Relaxed structures from a DFT study of an N vacancy near the interface of Al2SiO5 on GaN(0001)

They can include metastable forms and reference structures, such as a clean host or a free molecule. Learned potentials proposed many of the starting structures, and made any amorphous part.

A periodic cell (Al30Ga75H4N74O76Si15, charge -1), relaxed in r2SCAN:
274
Lattice="11.4785 0 0 -0.4415 11.47 0 0.5053 -0.5656 23.5528" pbc="T T T"
N 1.031 10.134 0.004
N 3.595 0.944 0.061
N 0.465 1.635 0.102
N 2.642 4.008 0.106
N 8.048 5.564 0.098
N 4.821 6.396 0.089
N 10.435 7.825 0.095
N 7.277 8.546 0.058
N 9.398 10.838 0.084
Ga 8.487 0.711 0.491
Ga 5.4 1.5 0.481
Ga 7.564 3.732 0.559
Ga 4.437 4.569 0.636
Ga 9.893 6.012 0.639
Ga 5.93 9.854 0.56
Ga 2.815 10.559 0.621
Ga 2.24 2.213 0.709
Ga 10.682 2.971 0.683
Ga 1.36 5.423 0.712
Ga 6.637 6.818 0.671
Ga 3.494 7.737 0.717
Ga 1.02 8.067 0.731
Ga 9.014 9.024 0.717
Ga -0.295 11.315 0.72
N 8.497 0.667 2.483
N 5.422 1.429 2.479
N 7.612 3.724 2.532
N 5.885 9.866 2.538
N 2.31 2.172 2.636
N 10.7 2.952 2.626
N 4.516 4.487 2.599
N 9.842 6.013 2.595
N 6.738 6.784 2.617
N 8.975 9.067 2.64
N 2.786 10.602 2.586
N -0.318 11.342 2.646
N 1.442 5.234 2.71
N 3.677 7.559 2.709
N 0.604 8.291 2.666
Ga 6.741 0.174 3.169
Ga 3.666 0.909 3.2
Ga 8.921 2.445 3.183
Ga 5.845 3.212 3.167
Ga 2.761 3.964 3.247
Ga 8.067 5.507 3.196
Ga 4.974 6.266 3.236
Ga 10.317 7.793 3.234
Ga 7.184 8.573 3.212
Ga 4.119 9.347 3.232
Ga 1.031 10.073 3.245
Ga 9.375 10.868 3.219
Ga 0.545 1.668 3.256
Ga 11.155 4.737 3.254
Ga 1.915 7.021 3.309
N 6.739 0.166 5.14
N 8.934 2.443 5.146
N 5.851 3.21 5.136
N 3.65 0.916 5.17
N 0.552 1.674 5.211
N 2.768 3.959 5.209
N 11.146 4.736 5.205
N 8.062 5.507 5.161
N 4.974 6.261 5.195
N 10.281 7.81 5.199
N 7.174 8.577 5.173
N 4.098 9.351 5.195
N 1.008 10.105 5.208
N 9.379 10.871 5.175
N 1.889 7.039 5.255
Ga 11.587 -0.112 5.831
Ga 8.499 0.67 5.796
Ga 5.409 1.436 5.782
Ga 2.325 2.182 5.825
Ga 10.697 2.953 5.798
Ga 7.612 3.719 5.772
Ga 4.532 4.483 5.8
Ga 1.444 5.243 5.813
Ga 9.829 6.022 5.792
Ga 6.732 6.785 5.789
Ga 3.668 7.555 5.814
Ga 0.569 8.326 5.839
Ga 8.942 9.081 5.799
Ga 5.856 9.856 5.808
Ga 2.77 10.609 5.835
N 5.394 1.445 7.736
N 7.609 3.719 7.732
N 9.835 6.026 7.739
N 6.719 6.79 7.743
N 11.57 -0.111 7.804
N 8.505 0.672 7.752
N 2.311 2.184 7.799
N 10.702 2.958 7.754
N 4.515 4.494 7.754
N 1.441 5.258 7.766
N 3.659 7.555 7.766
N 0.572 8.348 7.799
N 8.937 9.083 7.76
N 5.842 9.858 7.766
N 2.757 10.604 7.805
Ga 8.058 5.519 8.316
Ga 6.727 0.184 8.356
Ga 3.652 0.911 8.414
Ga 0.528 1.679 8.396
Ga 8.941 2.457 8.377
Ga 5.833 3.229 8.367
Ga 2.759 3.988 8.391
Ga 11.155 4.745 8.357
Ga 4.955 6.27 8.402
Ga 1.898 7.047 8.385
Ga 10.278 7.813 8.366
Ga 7.167 8.572 8.378
Ga 4.082 9.319 8.433
Ga 9.354 10.854 8.429
Ga 0.996 10.127 8.471
N 8.069 5.535 10.245
N 6.716 0.217 10.284
N 8.946 2.478 10.342
N 5.818 3.248 10.314
N 11.163 4.745 10.311
N 1.898 7.05 10.322
N 10.301 7.803 10.304
N 7.148 8.564 10.324
N 3.645 0.912 10.384
N 0.503 1.679 10.366
N 2.74 3.995 10.36
N 4.938 6.253 10.363
N 4.075 9.296 10.39
N 9.306 10.847 10.414
N 0.979 10.165 10.49
Ga 9.826 6.03 10.846
Ga 5.408 1.455 10.946
Ga 2.289 2.196 10.874
Ga 7.596 3.78 10.855
Ga 1.432 5.294 10.938
Ga 6.715 6.771 10.886
Ga 0.577 8.315 10.926
Ga 5.847 9.878 10.915
Ga 11.483 -0.077 11.046
Ga 8.441 0.706 10.976
Ga 10.696 2.996 10.963
Ga 4.503 4.497 11.019
Ga 8.916 9.009 11.02
Ga 3.639 7.52 11.103
Ga 2.813 10.591 11.099
H 9.055 8.66 12.501
O 5.992 10.352 12.629
O 2.23 2.088 12.74
O 7.553 3.826 12.704
O 9.769 5.665 12.695
O 6.823 6.411 12.675
O 0.916 8.191 12.741
O 8.34 1.088 12.849
O 5.455 1.806 12.811
O 1.168 5.464 12.835
O 11.07 0.363 12.899
O 11.088 3.153 12.871
O 4.17 4.154 12.881
O 3.554 7.103 12.887
O 3.308 10.513 12.867
Al 7.106 2.263 13.433
Al 0.603 1.772 13.483
Al 11.131 4.831 13.452
Al 8.166 5.433 13.491
Al 3.863 2.251 13.58
Al 2.13 6.667 13.761
Al 9.498 0.182 13.895
O 8.13 10.091 14.011
Si 6.444 10.078 14.112
Si 0.531 8.845 14.168
Al 6.344 7.053 14.279
Si 4.275 4.772 14.403
O 1.322 10.231 14.397
Si 2.854 10.835 14.357
O 10.482 8.912 14.522
O 8.12 7.053 14.604
O 5.919 8.652 14.637
O 3.444 0.935 14.67
O 5.544 5.611 14.828
O 8.656 4.497 14.891
Al 8.818 8.646 14.868
O 2.914 5.483 15.011
O 7.098 2.389 15.11
O 4.098 3.264 15.106
O 1.141 7.562 15.053
O 6.493 -0.293 15.198
O 0.743 1.704 15.151
O 11.13 5.253 15.215
O 9.696 0.735 15.485
O 3.535 10.293 15.8
Si 9.711 4.754 16.001
Al 11.519 6.755 16.374
O 8.515 9.221 16.435
Al 0.993 0.838 16.557
Si 6.65 2.445 16.605
Al 5.592 -0.344 16.658
Al 3.6 2.353 16.668
O 5.281 1.508 16.831
O 10.06 3.36 16.8
O 1.698 3.49 16.849
O 0.673 10.59 16.809
Al 2.732 4.979 16.853
O 9.671 6.109 16.936
Al 9.45 1.349 17.032
O 6.513 3.894 17.243
O 1.463 6.177 17.239
O 2.633 0.973 17.269
Al 2.602 10.664 17.318
O 3.928 6.546 17.409
O 11.123 8.142 17.371
O 7.75 1.638 17.576
Al 11.667 3.256 17.637
O 3.909 3.817 17.71
O 6.712 6.744 17.725
O 11.277 1.411 17.875
Si 0.349 9.433 17.916
Si 8.125 9.705 17.874
O 6.511 10.166 17.869
O 2.005 9.079 18.038
Al 2.496 7.378 18.082
O 9.383 -0.294 18.207
Al 8.422 6.733 18.218
O 4.15 10.789 18.172
Si 5.265 6.798 18.399
Al 5.43 4.032 18.608
O 8.437 8.429 18.838
O 11.32 4.209 19.037
O 4.794 8.189 19.099
Al 5.273 9.865 19.123
O 11.248 10.205 19.175
Al 10.738 0.158 19.27
O 8.825 5.35 19.293
O 9.22 2.611 19.407
Al 7.577 1.866 19.468
O 5.169 5.565 19.477
Si 9.809 4.148 19.629
O 2.098 6.942 19.648
O 6.125 2.814 19.654
O 7.488 0.258 20.176
O 10.67 0.931 20.91
O 5.446 10.025 20.907
Si 2.306 6.239 21.004
O 2.394 4.635 21.089
O 10.219 3.886 21.249
O 2.956 9.162 21.239
O 1.714 -0.341 21.265
O 7.719 2.353 21.365
O 1.397 2.561 21.383
O 9.49 7.213 21.365
O 6.224 7.496 21.372
O 0.291 8.66 21.391
O 8.069 9.689 21.363
Si 6.872 10.747 21.447
O 4.588 2.502 21.462
O 6.413 4.58 21.526
O 0.615 6.122 21.514
Al 9.463 2.213 21.568
Si 6.176 2.996 21.574
O 3.749 6.741 21.622
Al 4.564 8.541 21.629
Al 0.511 4.187 21.69
Al 5.427 5.954 21.697
Al 7.927 7.993 21.715
Al 0.802 0.982 21.808
Al 3.057 3.165 21.828
Si 1.55 9.639 21.812
Si 10.984 7.359 21.929
H 4.04 0.378 22.594
H 8.536 5.03 22.63
H 9.9 10.188 22.618
N 7.228 -0.333 23.21
N 9.465 1.929 23.445
N 6.277 2.742 23.459
N 11.645 4.121 23.544
N 4.717 8.862 23.489

A periodic cell (Al30Ga75H4N74O76Si15, net moment 1 μB), relaxed in r2SCAN:
274
Lattice="11.4785 0 0 -0.4415 11.47 0 0.5053 -0.5656 23.5528" pbc="T T T"
N 3.601 0.933 0.044
N 11.198 4.742 0.003
N 4.826 6.347 0.033
N 7.261 8.543 0.046
N 1.023 10.148 0.021
N 0.461 1.646 0.097
N 2.668 3.963 0.092
N 8.059 5.564 0.091
N 10.442 7.832 0.105
N 9.392 10.839 0.076
Ga 8.48 0.715 0.487
Ga 5.403 1.495 0.482
Ga 7.572 3.731 0.554
Ga 4.46 4.537 0.619
Ga 9.885 6.013 0.647
Ga 6.628 6.807 0.647
Ga 5.886 9.82 0.556
Ga 2.823 10.573 0.622
Ga 2.243 2.187 0.707
Ga 10.694 2.998 0.68
Ga 1.445 5.351 0.731
Ga 3.464 7.614 0.669
Ga 0.89 8.227 0.728
Ga 8.986 9.035 0.719
Ga -0.318 11.341 0.729
N 8.483 0.674 2.474
N 5.41 1.432 2.474
N 7.604 3.729 2.523
N 5.861 9.865 2.525
N 2.3 2.176 2.631
N 10.692 2.966 2.617
N 4.504 4.488 2.583
N 9.829 6.026 2.593
N 6.714 6.788 2.596
N 3.633 7.559 2.647
N 8.955 9.076 2.635
N 2.768 10.609 2.578
N -0.335 11.356 2.647
N 1.428 5.25 2.692
N 0.578 8.318 2.662
Ga 6.727 0.174 3.164
Ga 3.658 0.915 3.204
Ga 8.911 2.451 3.181
Ga 5.838 3.216 3.164
Ga 2.755 3.968 3.245
Ga 8.047 5.513 3.192
Ga 4.949 6.272 3.216
Ga 10.29 7.806 3.246
Ga 7.163 8.575 3.206
Ga 4.096 9.342 3.214
Ga 9.357 10.877 3.223
Ga 0.534 1.681 3.26
Ga 11.138 4.747 3.256
Ga 1.888 7.038 3.303
Ga 1.015 10.099 3.263
N 6.727 0.17 5.13
N 8.925 2.449 5.138
N 5.84 3.217 5.128
N 3.639 0.921 5.165
N 0.541 1.682 5.207
N 2.753 3.968 5.197
N 11.136 4.745 5.197
N 8.049 5.514 5.151
N 4.954 6.273 5.17
N 1.873 7.048 5.24
N 10.269 7.818 5.197
N 7.16 8.582 5.162
N 4.082 9.349 5.173
N 0.996 10.115 5.211
N 9.367 10.877 5.172
Ga 11.574 -0.102 5.837
Ga 8.486 0.676 5.796
Ga 5.401 1.442 5.78
Ga 2.315 2.189 5.826
Ga 10.686 2.96 5.8
Ga 7.601 3.725 5.77
Ga 4.52 4.492 5.793
Ga 1.433 5.252 5.816
Ga 9.815 6.028 5.792
Ga 6.715 6.791 5.782
Ga 3.653 7.561 5.815
Ga 0.556 8.334 5.844
Ga 8.926 9.088 5.801
Ga 5.841 9.859 5.801
Ga 2.763 10.613 5.836
N 8.496 0.678 7.748
N 5.387 1.451 7.73
N 7.602 3.724 7.725
N 4.507 4.5 7.743
N 9.827 6.031 7.734
N 6.708 6.793 7.732
N 11.562 -0.104 7.803
N 2.304 2.19 7.793
N 10.694 2.964 7.75
N 1.434 5.263 7.762
N 3.65 7.56 7.76
N 0.565 8.353 7.796
N 8.928 9.088 7.755
N 5.831 9.862 7.755
N 2.751 10.609 7.799
Ga 8.049 5.524 8.314
Ga 6.719 0.188 8.354
Ga 3.647 0.917 8.413
Ga 0.522 1.686 8.399
Ga 8.933 2.463 8.378
Ga 5.826 3.235 8.365
Ga 2.752 3.994 8.392
Ga 11.148 4.75 8.359
Ga 4.947 6.275 8.402
Ga 1.89 7.052 8.388
Ga 10.269 7.818 8.366
Ga 7.157 8.575 8.374
Ga 4.074 9.324 8.436
Ga 9.346 10.859 8.43
Ga 0.99 10.134 8.472
N 8.065 5.538 10.24
N 6.711 0.219 10.28
N 8.942 2.482 10.34
N 5.814 3.253 10.311
N 11.159 4.75 10.31
N 1.894 7.053 10.321
N 10.298 7.807 10.302
N 7.143 8.567 10.316
N 3.642 0.918 10.379
N 0.501 1.685 10.364
N 2.737 4 10.36
N 4.935 6.257 10.359
N 4.07 9.301 10.392
N 9.304 10.85 10.411
N 0.978 10.171 10.485
Ga 9.822 6.034 10.848
Ga 5.406 1.458 10.946
Ga 2.287 2.2 10.877
Ga 7.593 3.784 10.857
Ga 1.428 5.298 10.941
Ga 6.713 6.774 10.885
Ga 0.574 8.321 10.925
Ga 5.843 9.88 10.914
Ga 11.482 -0.073 11.044
Ga 8.438 0.708 10.972
Ga 10.693 2.999 10.966
Ga 4.501 4.502 11.021
Ga 8.91 9.012 11.017
Ga 3.636 7.522 11.104
Ga 2.81 10.599 11.103
H 9.047 8.657 12.497
O 6.004 10.344 12.628
O 2.239 2.081 12.743
O 7.556 3.825 12.706
O 9.77 5.664 12.694
O 6.828 6.413 12.673
O 0.929 8.206 12.735
O 8.345 1.083 12.844
O 5.461 1.806 12.812
O 1.171 5.467 12.838
O 11.079 0.363 12.897
O 11.095 3.154 12.872
O 4.174 4.156 12.884
O 3.563 7.1 12.887
O 3.315 10.555 12.871
Al 7.114 2.26 13.433
Al 0.608 1.773 13.487
Al 11.132 4.833 13.455
Al 8.169 5.431 13.495
Al 3.87 2.252 13.581
Al 2.144 6.66 13.766
Al 9.506 0.178 13.887
O 8.142 10.086 14.015
Si 6.457 10.075 14.112
Si 0.548 8.847 14.166
Al 6.351 7.058 14.274
Si 4.292 4.773 14.406
O 1.342 10.229 14.412
Si 2.867 10.848 14.369
O 10.499 8.903 14.522
O 8.127 7.051 14.605
O 5.926 8.654 14.645
O 3.456 0.95 14.699
O 5.558 5.614 14.831
O 8.669 4.495 14.895
Al 8.832 8.64 14.866
O 2.929 5.476 15.02
O 1.159 7.561 15.048
O 7.127 2.384 15.112
O 4.126 3.264 15.108
O 6.511 -0.29 15.195
O 0.755 1.707 15.154
O 11.133 5.26 15.219
O 9.707 0.734 15.475
O 3.557 10.303 15.81
Si 9.718 4.759 16.01
Al 11.53 6.762 16.362
O 8.542 9.202 16.442
Al 1.031 0.872 16.572
Si 6.685 2.443 16.607
Al 5.619 -0.365 16.661
Al 3.663 2.328 16.654
O 5.325 1.497 16.842
O 10.062 3.374 16.831
O 0.7 10.618 16.825
O 1.679 3.494 16.876
Al 2.728 4.958 16.852
O 9.676 6.112 16.948
Al 9.475 1.341 17.02
O 6.535 3.892 17.245
O 1.471 6.173 17.23
O 2.669 0.988 17.29
Al 2.627 10.674 17.33
O 3.944 6.551 17.45
O 11.148 8.151 17.363
O 7.787 1.643 17.584
Al 11.66 3.268 17.672
O 3.926 3.809 17.703
O 6.714 6.725 17.771
O 11.281 1.415 17.887
Si 0.372 9.443 17.909
Si 8.141 9.693 17.874
O 6.525 10.142 17.856
O 2.027 9.083 18.035
Al 2.49 7.376 18.069
O 9.394 -0.303 18.215
Al 8.434 6.731 18.226
O 4.176 10.788 18.186
Si 5.269 6.808 18.442
Al 5.447 4.032 18.603
O 8.449 8.424 18.851
O 11.329 4.203 19.094
Al 5.309 9.887 19.148
O 4.823 8.199 19.158
O 11.276 10.201 19.182
Al 10.757 0.147 19.263
O 8.835 5.357 19.316
Al 7.58 1.831 19.462
O 9.218 2.612 19.473
O 5.174 5.556 19.527
O 2.087 6.942 19.638
O 6.157 2.824 19.656
Si 9.807 4.154 19.665
O 7.394 0.206 20.13
O 10.678 0.917 20.909
Si 2.312 6.249 20.993
O 5.417 10.004 20.954
O 2.382 4.643 21.106
O 1.742 -0.331 21.288
O 10.219 3.897 21.29
O 2.931 9.119 21.254
O 7.71 2.249 21.379
O 4.602 2.534 21.444
O 1.396 2.564 21.381
O 9.492 7.209 21.386
O 6.234 7.478 21.367
O 0.262 8.69 21.412
O 8.059 9.698 21.359
Al 9.466 2.208 21.547
O 6.508 4.559 21.526
O 0.636 6.149 21.539
Si 6.845 10.738 21.45
Si 6.205 2.983 21.557
Al 5.459 5.908 21.603
O 3.762 6.721 21.609
Al 4.552 8.498 21.61
Al 0.522 4.199 21.676
Al 7.924 7.996 21.702
Al 0.801 0.985 21.803
Al 3.06 3.159 21.81
Si 1.544 9.641 21.813
Si 10.985 7.367 21.931
H 4.046 0.368 22.577
H 8.544 5.026 22.624
H 9.897 10.192 22.61
N 7.211 -0.357 23.219
N 9.483 1.939 23.436
N 6.293 2.725 23.45
N 4.647 8.778 23.503

A periodic cell (Al30Ga75H4N74O76Si15, net moment 1 μB), relaxed in r2SCAN:
274
Lattice="11.4785 0 0 -0.4415 11.47 0 0.5053 -0.5656 23.5528" pbc="T T T"
N 3.583 0.928 0.038
N 11.227 4.781 0.004
N 4.938 6.285 0.005
N 10.344 7.822 0.038
N 1.014 10.072 0.017
N 0.478 1.656 0.067
N 2.69 3.988 0.143
N 8.076 5.553 0.083
N 7.233 8.598 0.059
N 9.389 10.857 0.06
Ga 8.471 0.718 0.491
Ga 5.385 1.499 0.501
Ga 7.58 3.729 0.552
Ga 4.508 4.513 0.615
Ga 9.877 6.014 0.629
Ga 6.686 6.819 0.635
Ga 0.742 8.171 0.59
Ga 5.836 9.821 0.579
Ga 2.802 10.558 0.612
Ga 2.242 2.199 0.707
Ga 10.707 3.013 0.657
Ga 1.463 5.356 0.743
Ga 3.61 7.505 0.651
Ga 8.969 9.058 0.704
Ga -0.313 11.342 0.699
N 8.48 0.679 2.474
N 5.403 1.441 2.482
N 7.607 3.733 2.519
N 5.852 9.875 2.538
N 2.301 2.183 2.63
N 10.699 2.972 2.6
N 4.52 4.492 2.581
N 9.832 6.032 2.582
N 6.729 6.8 2.59
N 3.643 7.559 2.622
N 0.583 8.311 2.576
N 8.96 9.086 2.624
N 2.763 10.613 2.567
N -0.333 11.364 2.621
N 1.434 5.271 2.68
Ga 6.725 0.183 3.169
Ga 3.652 0.917 3.207
Ga 8.919 2.458 3.174
Ga 5.845 3.22 3.174
Ga 2.766 3.978 3.235
Ga 11.139 4.755 3.244
Ga 8.055 5.519 3.19
Ga 4.967 6.274 3.213
Ga 10.298 7.812 3.223
Ga 7.17 8.586 3.203
Ga 4.091 9.348 3.21
Ga 1.007 10.091 3.228
Ga 9.362 10.885 3.213
Ga 0.535 1.685 3.252
Ga 1.889 7.059 3.275
N 6.73 0.177 5.131
N 8.932 2.455 5.132
N 5.845 3.222 5.132
N 8.056 5.518 5.147
N 3.64 0.924 5.164
N 0.545 1.686 5.199
N 2.757 3.976 5.186
N 11.145 4.75 5.185
N 4.96 6.28 5.162
N 1.877 7.058 5.215
N 10.278 7.824 5.177
N 7.166 8.588 5.157
N 4.082 9.351 5.166
N 0.996 10.113 5.183
N 9.373 10.883 5.162
Ga 11.58 -0.1 5.828
Ga 8.492 0.682 5.793
Ga 5.402 1.446 5.784
Ga 2.317 2.196 5.823
Ga 10.693 2.966 5.796
Ga 7.609 3.729 5.772
Ga 4.524 4.498 5.792
Ga 1.438 5.262 5.807
Ga 9.823 6.035 5.784
Ga 6.722 6.796 5.78
Ga 3.655 7.564 5.811
Ga 0.561 8.339 5.838
Ga 8.935 9.094 5.793
Ga 5.843 9.863 5.796
Ga 2.759 10.614 5.827
N 8.503 0.682 7.743
N 5.389 1.455 7.731
N 10.701 2.969 7.746
N 7.608 3.728 7.725
N 4.512 4.505 7.74
N 9.835 6.036 7.726
N 6.714 6.795 7.728
N 8.936 9.091 7.748
N 5.835 9.866 7.749
N 11.57 -0.102 7.795
N 2.31 2.195 7.79
N 1.441 5.269 7.753
N 3.654 7.561 7.754
N 0.571 8.356 7.79
N 2.752 10.611 7.791
Ga 8.057 5.529 8.314
Ga 6.724 0.192 8.35
Ga 3.648 0.917 8.415
Ga 0.527 1.689 8.398
Ga 8.94 2.467 8.379
Ga 5.83 3.24 8.368
Ga 2.758 3.998 8.395
Ga 11.155 4.755 8.36
Ga 4.953 6.277 8.405
Ga 1.895 7.054 8.39
Ga 10.276 7.821 8.367
Ga 7.163 8.578 8.367
Ga 4.077 9.326 8.431
Ga 9.353 10.863 8.428
Ga 0.995 10.136 8.475
N 8.074 5.544 10.24
N 6.716 0.223 10.274
N 8.95 2.486 10.339
N 5.819 3.258 10.313
N 11.168 4.753 10.311
N 1.901 7.053 10.322
N 10.306 7.81 10.302
N 7.149 8.568 10.307
N 3.644 0.914 10.383
N 0.506 1.688 10.363
N 2.745 4.002 10.363
N 4.943 6.258 10.362
N 4.075 9.299 10.383
N 9.311 10.854 10.408
N 0.983 10.171 10.489
Ga 5.408 1.461 10.945
Ga 2.292 2.202 10.884
Ga 7.6 3.79 10.857
Ga 9.831 6.038 10.854
Ga 6.721 6.778 10.891
Ga 0.583 8.32 10.933
Ga 5.849 9.881 10.903
Ga 8.442 0.711 10.972
Ga 10.7 3.002 10.973
Ga 4.506 4.504 11.037
Ga 1.436 5.299 10.952
Ga 8.913 9.016 11.014
Ga 11.487 -0.069 11.051
Ga 3.643 7.523 11.109
Ga 2.819 10.592 11.114
H 9.032 8.656 12.493
O 6.017 10.345 12.612
O 2.237 2.092 12.747
O 7.565 3.833 12.705
O 9.785 5.672 12.702
O 6.841 6.42 12.679
O 0.951 8.189 12.74
O 8.348 1.09 12.841
O 5.458 1.811 12.806
O 11.084 0.371 12.904
O 11.099 3.158 12.877
O 4.175 4.158 12.902
O 1.185 5.459 12.852
O 3.572 7.09 12.889
O 3.326 10.478 12.877
Al 7.112 2.265 13.423
Al 0.614 1.779 13.502
Al 11.141 4.834 13.472
Al 8.182 5.436 13.504
Al 3.869 2.245 13.599
Al 2.156 6.66 13.779
Al 9.506 0.186 13.893
O 8.141 10.096 14.015
Si 6.455 10.085 14.103
Si 0.553 8.835 14.167
Al 6.357 7.058 14.285
Si 4.295 4.768 14.428
O 1.342 10.219 14.411
Si 2.877 10.815 14.371
O 10.498 8.901 14.485
O 8.132 7.054 14.619
O 5.936 8.661 14.64
O 3.452 0.915 14.662
O 5.572 5.605 14.838
O 8.706 4.493 14.893
Al 8.839 8.648 14.862
O 7.106 2.409 15.096
O 4.104 3.26 15.129
O 2.953 5.503 15.058
O 1.155 7.552 15.058
O 6.485 -0.27 15.165
O 0.766 1.729 15.175
O 11.166 5.246 15.242
O 9.713 0.748 15.478
O 3.559 10.288 15.827
Si 9.741 4.756 16.022
Al 0.076 6.757 16.394
O 8.624 9.256 16.431
Al 1.043 0.829 16.557
Si 6.661 2.451 16.59
Al 5.624 -0.367 16.655
Al 3.622 2.388 16.726
O 5.298 1.522 16.841
O 10.087 3.36 16.831
O 0.736 10.583 16.827
O 1.758 3.499 16.916
Al 2.773 5.014 16.904
Al 9.477 1.381 17.017
O 9.698 6.111 16.957
O 6.575 3.9 17.241
O 2.669 0.982 17.296
O 1.486 6.184 17.291
O 11.164 8.144 17.389
Al 2.655 10.661 17.365
O 7.762 1.621 17.545
O 3.953 6.62 17.56
Al 11.704 3.243 17.664
O 3.977 3.874 17.743
O 6.734 6.75 17.767
O 6.532 10.142 17.781
O 11.3 1.397 17.869
Si 0.389 9.435 17.933
Si 8.147 9.711 17.85
O 2.035 9.079 18.119
Al 8.452 6.733 18.249
Al 2.466 7.359 18.228
O 4.203 10.817 18.206
O 9.36 -0.27 18.259
Si 5.316 6.896 18.495
Al 5.517 4.089 18.609
O 8.452 8.447 18.83
O 11.319 4.103 19.114
Al 10.763 0.162 19.25
O 4.948 8.3 19.233
Al 5.412 10.052 19.218
O 11.274 10.217 19.181
O 8.846 5.315 19.294
Al 7.534 1.748 19.407
O 9.171 2.548 19.451
O 5.291 5.602 19.561
O 6.188 2.839 19.658
Si 9.788 4.092 19.662
O 2.116 6.847 19.775
O 7.064 0.106 19.997
O 10.707 0.913 20.902
O 5.314 10.017 21.088
O 1.747 -0.372 21.325
O 1.43 2.617 21.34
O 10.152 3.805 21.294
O 11.662 6.03 21.307
Si 2.304 6.484 21.29
O 9.341 7.316 21.334
O 2.891 9.026 21.254
O 7.998 9.837 21.337
O 7.671 2.029 21.352
O 4.59 2.734 21.431
O 6.275 7.505 21.377
O 0.181 8.674 21.4
Al 9.448 2.146 21.536
Si 6.238 2.983 21.52
O 6.678 4.533 21.512
O 2.268 4.835 21.463
Al 5.585 5.884 21.529
Si 6.724 10.795 21.484
Al 0.455 4.275 21.631
O 3.937 6.7 21.61
Al 4.558 8.444 21.579
Al 7.875 8.128 21.711
Al 0.857 1.015 21.759
Al 3.033 3.295 21.849
Si 10.851 7.325 21.828
Si 1.501 9.568 21.792
H 4.024 0.358 22.571
H 8.543 5.011 22.615
H 9.902 10.216 22.593
N 7.168 -0.346 23.257
N 9.484 1.936 23.434
N 6.313 2.702 23.425
N 4.59 8.712 23.528
